Compound; Case; Functional; Remark; Result
an adlayer of CHC on Ru(10-11); 0.93 nm² cell; rev-vdW-DF2; a forced packing, past saturation; mean formation energy per adsorbate (10.8 per nm², against CH4(g) and H2(g)) 2.82 eV
Rh(111) slab with a CHC adsorbate layer; 1.01 nm² cell; optB88-vdW//rev-vdW-DF2; -; "mean formation energy per adsorbate (1.0 per nm², against CH4(g) and H2(g)) 2.57 eV; mean formation energy per adsorbate (2.0 per nm², against CH4(g) and H2(g)) 2.60 eV; mean formation energy per adsorbate (3.0 per nm², against CH4(g) and H2(g)) 2.61 eV"
Cl/Al3Ti(110) adlayer system with atomic Cl on the Al termination; 1.4 nm² cell; RPBE//rev-vdW-DF2; "not checked against measurements; the surface itself rearranges; at best metastable in rev-vdW-DF2; lies above a mixture of thinner and denser layers in rev-vdW-DF2"; mean formation energy per adsorbate (7.1 per nm², against Cl2(g)) -1.88 eV
Nb/NbSi2(10-12) adlayer system with atomic Nb on the Si termination; 1.53 nm² cell; r2SCAN+rVV10//rev-vdW-DF2; not checked against measurements; mean formation energy per adsorbate (0.7 per nm², against Nb(s)) 0.20 eV
Mo(111) slab with a CHC adsorbate layer; 1.2 nm² cell; RPBE//rev-vdW-DF2; lies above a mixture of thinner and denser layers in rev-vdW-DF2; mean formation energy per adsorbate (11.6 per nm², against CH4(g) and H2(g)) 3.38 eV
Co(0001) slab with a SiCl adsorbate layer; 0.85 nm² cell; r2SCAN+rVV10//rev-vdW-DF2; "not checked against measurements; its magnetic state may differ from rev-vdW-DF2's"; "mean formation energy per adsorbate (4.7 per nm², against SiH4(g), HCl(g) and H2(g)) -1.98 eV; mean formation energy per adsorbate (5.9 per nm², against SiH4(g), HCl(g) and H2(g)) -1.95 eV; mean formation energy per adsorbate (7.1 per nm², against SiH4(g), HCl(g) and H2(g)) -1.96 eV; mean formation energy per adsorbate (9.4 per nm², against SiH4(g), HCl(g) and H2(g)) -1.78 eV; mean formation energy per adsorbate (10.6 per nm², against SiH4(g), HCl(g) and H2(g)) -1.62 eV"
an adlayer of CH on Ni/Si-terminated NiSi(010) (axes b < a < c); 1.16 nm² cell; optB88-vdW//rev-vdW-DF2; "not checked against measurements; the surface itself rearranges"; "mean formation energy per adsorbate (8.7 per nm², against CH4(g) and H2(g)) 1.39 eV; mean formation energy per adsorbate (10.4 per nm², against CH4(g) and H2(g)) 1.53 eV; mean formation energy per adsorbate (13.9 per nm², against CH4(g) and H2(g)) 1.72 eV"
overlayer of C atoms on hexagonal MoSi2(10-11) (Si termination); 1.07 nm² cell; r2SCAN+rVV10//rev-vdW-DF2; "not checked against measurements; the surface itself rearranges"; "mean formation energy per adsorbate (3.7 per nm², against CH4(g) and H2(g)) 1.97 eV; mean formation energy per adsorbate (5.6 per nm², against CH4(g) and H2(g)) 2.03 eV; mean formation energy per adsorbate (7.5 per nm², against CH4(g) and H2(g)) 2.15 eV; mean formation energy per adsorbate (10.3 per nm², against CH4(g) and H2(g)) 2.37 eV; mean formation energy per adsorbate (11.2 per nm², against CH4(g) and H2(g)) 2.41 eV"
an adlayer of OH on Si-terminated C49-TiSi2(021) (axes a < c < b); 1.36 nm² cell; RPBE//rev-vdW-DF2; "not checked against measurements; the surface itself rearranges"; "mean formation energy per adsorbate (9.6 per nm², against H2O(g) and H2(g)) -0.70 eV; mean formation energy per adsorbate (11.1 per nm², against H2O(g) and H2(g)) -0.70 eV; mean formation energy per adsorbate (17.7 per nm², against H2O(g) and H2(g)) -0.58 eV"
layer of adsorbed OH on Si-terminated HfSi(210) (lattice parameters b < c < a); 1.07 nm² cell; r2SCAN+rVV10//rev-vdW-DF2; not checked against measurements; "mean formation energy per adsorbate (0.9 per nm², against H2O(g) and H2(g)) -1.31 eV; mean formation energy per adsorbate (3.7 per nm², against H2O(g) and H2(g)) -1.28 eV; mean formation energy per adsorbate (7.5 per nm², against H2O(g) and H2(g)) -1.16 eV; mean formation energy per adsorbate (9.4 per nm², against H2O(g) and H2(g)) -1.08 eV"
Si-terminated Mo5Si3(110) with an adlayer of OH; 1.01 nm² cell; optB88-vdW//rev-vdW-DF2; "not checked against measurements; the surface itself rearranges"; mean formation energy per adsorbate (19.9 per nm², against H2O(g) and H2(g)) -0.55 eV
OH overlayer on the Si-terminated (011) face of PtSi (b < a < c axis setting); 1.58 nm² cell; RPBE//rev-vdW-DF2; not checked against measurements; "mean formation energy per adsorbate (0.6 per nm², against H2O(g) and H2(g)) -1.21 eV; mean formation energy per adsorbate (5.1 per nm², against H2O(g) and H2(g)) -1.28 eV"
an adlayer of CH2CHCH2 on Ni-terminated δ-Ni2Si(100) (axes b < a < c); 1.05 nm² cell; rev-vdW-DF2; not checked against measurements; mean formation energy per adsorbate (6.7 per nm², against CH4(g) and H2(g)) 3.02 eV
an adlayer of SiF on Si-terminated NiSi2(111); 1.15 nm² cell; r2SCAN+rVV10//rev-vdW-DF2; "not checked against measurements; the surface itself rearranges"; mean formation energy per adsorbate (11.3 per nm², against HF(g), SiH4(g) and H2(g)) -1.22 eV
O/Mo3Si(110) adlayer system with atomic O on the Si termination; 1.35 nm² cell; r2SCAN+rVV10//rev-vdW-DF2; "not checked against measurements; the surface itself rearranges; lies above a mixture of thinner and denser layers in rev-vdW-DF2"; mean formation energy per adsorbate (17.7 per nm², against O2(g)) -3.13 eV
an adlayer of atomic C on Si-terminated MnP-type RhSi(011) (axes b < a < c); 1.58 nm² cell; RPBE//rev-vdW-DF2; "not checked against measurements; the surface itself rearranges; at best metastable in rev-vdW-DF2"; mean formation energy per adsorbate (10.7 per nm², against CH4(g) and H2(g)) 3.31 eV
OH adsorbed on Co/Si-terminated CoSi2(110); 1.21 nm² cell; RPBE//rev-vdW-DF2; "not checked against measurements; the surface itself rearranges"; "mean formation energy per adsorbate (9.9 per nm², against H2O(g) and H2(g)) -0.48 eV; mean formation energy per adsorbate (11.5 per nm², against H2O(g) and H2(g)) -0.46 eV"
Ir(111) slab with a NH2 adsorbate layer; 1.03 nm² cell; RPBE//rev-vdW-DF2; -; "mean formation energy per adsorbate (1.0 per nm², against NH3(g) and H2(g)) 0.08 eV; mean formation energy per adsorbate (3.9 per nm², against NH3(g) and H2(g)) 0.21 eV; mean formation energy per adsorbate (5.8 per nm², against NH3(g) and H2(g)) 0.32 eV; mean formation energy per adsorbate (7.8 per nm², against NH3(g) and H2(g)) 0.41 eV; mean formation energy per adsorbate (9.7 per nm², against NH3(g) and H2(g)) 0.50 eV; mean formation energy per adsorbate (11.6 per nm², against NH3(g) and H2(g)) 0.57 eV"
surface-bound SiH on the mixed Ru/Si-terminated (110) plane of RuSi with the CsCl crystal structure; 0.97 nm² cell; r2SCAN+rVV10//rev-vdW-DF2; "not checked against measurements; at best metastable in rev-vdW-DF2"; mean formation energy per adsorbate (9.3 per nm², against SiH4(g) and H2(g)) -0.58 eV
an adlayer of atomic C on Hf/N-terminated HfN(100); 1.03 nm² cell; r2SCAN+rVV10//rev-vdW-DF2; "not checked against measurements; the surface itself rearranges; the program warned about an electronic state"; "mean formation energy per adsorbate (7.8 per nm², against CH4(g) and H2(g)) 2.91 eV; mean formation energy per adsorbate (9.7 per nm², against CH4(g) and H2(g)) 3.14 eV"
adlayer of Cp on Al/Ir-terminated IrAl(110); 1.02 nm² cell; rev-vdW-DF2; "not checked against measurements; lies above a mixture of thinner and denser layers in rev-vdW-DF2"; mean formation energy per adsorbate (2.9 per nm², against CH4(g) and H2(g)) 4.97 eV
SiH/ScSi(010) adlayer (Sc/Si-terminated substrate, cell axes c < a < b); 1.16 nm² cell; RPBE//rev-vdW-DF2; "not checked against measurements; lies above a mixture of thinner and denser layers in rev-vdW-DF2"; mean formation energy per adsorbate (5.2 per nm², against SiH4(g) and H2(g)) -0.10 eV
C/RhAl(110) adlayer system with atomic C on the mixed Al/Rh termination; 1.01 nm² cell; r2SCAN+rVV10//rev-vdW-DF2; "not checked against measurements; the surface itself rearranges; at best metastable in rev-vdW-DF2; lies above a mixture of thinner and denser layers in rev-vdW-DF2"; mean formation energy per adsorbate (8.9 per nm², against CH4(g) and H2(g)) 3.67 eV
an adlayer of atomic I on Al-terminated θ-CuAl2(001); 1.46 nm² cell; r2SCAN+rVV10//rev-vdW-DF2; not checked against measurements; "mean formation energy per adsorbate (0.7 per nm², against I2(g)) -1.77 eV; mean formation energy per adsorbate (1.4 per nm², against I2(g)) -1.88 eV; mean formation energy per adsorbate (2.7 per nm², against I2(g)) -1.87 eV; mean formation energy per adsorbate (4.1 per nm², against I2(g)) -1.87 eV; mean formation energy per adsorbate (4.8 per nm², against I2(g)) -1.86 eV; mean formation energy per adsorbate (5.5 per nm², against I2(g)) -1.83 eV"
layer of Al adatoms on the Al/Co-terminated (110) surface of CoAl; 0.91 nm² cell; RPBE//rev-vdW-DF2; not checked against measurements; "mean formation energy per adsorbate (14.3 per nm², against Al(s)) -0.41 eV; mean formation energy per adsorbate (15.4 per nm², against Al(s)) -0.35 eV"
an adlayer of atomic O on Al-terminated Al3Ta(110); 1.4 nm² cell; RPBE//rev-vdW-DF2; "not checked against measurements; the surface itself rearranges; at best metastable in rev-vdW-DF2; lies above a mixture of thinner and denser layers in rev-vdW-DF2; may be far too high, as forms that rebuild the surface were set aside"; "mean formation energy per adsorbate (18.6 per nm², against O2(g)) -3.59 eV; mean formation energy per adsorbate (19.4 per nm², against O2(g)) -3.59 eV"
atomic W adlayer on Si-terminated tetragonal WSi2(112); 1.24 nm² cell; r2SCAN+rVV10//rev-vdW-DF2; "not checked against measurements; the surface itself rearranges; lies above a mixture of thinner and denser layers in rev-vdW-DF2; may be far too high, as forms that rebuild the surface were set aside"; mean formation energy per adsorbate (9.6 per nm², against W(s)) 1.02 eV
NH2 adsorbed on Co/Si-terminated CoSi(100); 1.17 nm² cell; optB88-vdW//rev-vdW-DF2; not checked against measurements; "mean formation energy per adsorbate (0.9 per nm², against NH3(g) and H2(g)) -0.96 eV; mean formation energy per adsorbate (3.4 per nm², against NH3(g) and H2(g)) -0.86 eV; mean formation energy per adsorbate (5.1 per nm², against NH3(g) and H2(g)) -0.78 eV; mean formation energy per adsorbate (6.8 per nm², against NH3(g) and H2(g)) -0.60 eV"